First-principles data

With PET-OMat-S (machine-learned potential), we obtain for Zn₂SnSiP₄ [I4̄] an elastic stiffness constant C44 of 61.75 GPa, a ν_H of 0.235, a polycrystalline longitudinal elastic wave velocity v_l of 5.859 km/s, an isotropic aggregate V_S of 3.447 km/s and a Debye temperature from elastic constants of 410.9 K. With MACE-MPA-0 (machine-learned potential), we obtain for Tl2Te [P-3m1] (+1.5% biaxial strain in the (0001) plane) an E(ε) − E(0) of 0.968 meV atom⁻¹ and a mean in-plane stress (negative in compression) of 0.267 GPa. Calculations on TiAlO₃ [Pnma] ([010] axis strained uniaxially by -3%) with r2SCAN yield a maximum local spin moment of 0.920 Bohr magnetons, an E(ε) − E(0) of 6.343 meV atom⁻¹ and a uniaxial stress (tension positive) of -7.800 GPa. Calculations on ZnCoAl₄O₈ [F4̄3m] with PBEsol yield a maximum local spin moment of 2.417 Bohr magnetons, a ν_H of 0.292, a polycrystalline longitudinal elastic wave velocity v_l of 8.607 km/s, an isotropic aggregate V_S of 4.666 km/s and a Debye temperature from elastic constants of 733.1 K. With HSEsol, we obtain for AlGaNAs [Pmm2] (Pmm2-ordered, unlike-pair fraction 22%) a density of states N(E) averaged over approximately E_F ± 0.4 eV of 0.084 states/eV per atom. Calculations on Ru7Al3 [C2/m] (at 8 GPa) with PBEsol yield a volume of 13 Å^3/atom. Calculations on Fe₃NiSi₄ [R3] (under 2.5 GPa pressure) with PBEsol yield an a-axis lattice constant of 6.206 Å, a c-axis lattice parameter of 7.686 Å, a crystallographic density D_x of 6.579 g/cm³, an avg. NN distance r_NN of 2.273 Å, a minimum first-shell distance around Fe of 2.260 Å and a longest center-to-vertex distance in the Fe coordination polyhedron of 2.729 Å. With PBEsol, we obtain for ScMn₂Al₅ [I4/mmm] a formation energy from the elements of -0.4 eV/atom. Calculations on Ti₅Al₂CN₂ [R3̄m] with PBEsol yield a volume of 12 Å^3/atom. With r2SCAN, we obtain for Pd₅Ni₂Si₂Ge₂ [P3m1] a crystallographic density D_x of 8.651 g/cm³, an avg. NN distance r_NN of 2.417 Å, an a-axis lattice constant of 3.922 Å, a c-axis lattice parameter of 12.26 Å and a mean radius of the first coordination shell around the palladium site of 2.804 Å. With HSE06+D3(BJ), we obtain for C₈H₅ClN₄ [P1̄] (under 1.5 GPa pressure) a calculated E_g^dir of 3.806 eV and a hole eff. mass (directional harmonic avg.) of 1.419 m0. With r2SCAN+D3(BJ), we obtain for LiYBr4 [P2/m] (remark: doubtful) a hole eff. mass (directional harmonic avg.) of 1.193 m0. Calculations on CrMo₃C₂N₂ [P6̄m2] with revTPSS yield a density of states N(E) averaged over approximately E_F ± 0.2 eV of 0.382 states/eV per atom. With r2SCAN, we obtain for a sheet of ScAlCl6 (+3% biaxial strain in its plane) an ionization potential of 8.5 eV. With PBEsol, we obtain for MgBe₄SSe₄ [R3m] ((101̄0) in-plane biaxial strain of +3%, no out-of-plane cell relaxation) a calculated band gap of 1.8 eV. Calculations on Mg₂FeO₄ [Cmmm] (up-up-down spin configuration) with PBEsol (remark: doubtful: the smearing may have much effect on the result) yield an energy difference E − E(ferromagnetic start) of -0.367 meV per Fe atom. When unstrained URuGa (ZrNiAl type, P-62m) is measured, the band gap is 0 eV (a metal, no gap). Calculations on URuGa [P6̄2m] ([0001] axis strained uniaxially by +2.25%) with PBEsol+SOC yield a calculated band gap of 0.0 eV. Calculations on CaTiIrAl [F4̄3m] with HSE06 yield a calculated band gap of 1.3 eV. With HSE06, we obtain for NaBiSTe [R3m] (remark: doubtful) a hole eff. mass (directional harmonic avg.) of 0.648 m0. With r2SCAN, we obtain for AgCu2BiF8 [I-4] an a-axis lattice constant of 5.585 Å, a c-axis lattice parameter of 10.27 Å, a crystallographic density D_x of 6.181 g/cm³, an avg. NN distance r_NN of 1.984 Å, a minimum first-shell distance around Cu of 1.908 Å and a longest center-to-vertex distance in the Cu coordination polyhedron of 1.911 Å. Calculations on Fe₂Al [P3̄m1] with HSE06 yield a formation energy from the elements of -0.2 eV/atom. Calculations on Ag₄IrPtNi₂Al₈ [Fmm2] with r2SCAN yield a crystallographic density D_x of 7.970 g/cm³, an avg. NN distance r_NN of 2.572 Å, an a-axis lattice constant of 5.578 Å, a b of 8.579 Å, a c-axis lattice parameter of 20.07 Å and a mean radius of the first coordination shell around the silver site of 2.917 Å. With PBEsol, we obtain for GdRhGa [P6̄2m] a density of states N(E) averaged over approximately E_F ± 0.2 eV of 0.663 states/eV per atom, a spin polarisation near the Fermi level of -6.31 % and a maximum local spin moment of 6.802 Bohr magnetons. With HSEsol, we obtain for Ti₄GaC₂Se [P6̄m2] a calculated band gap of 0.0 eV.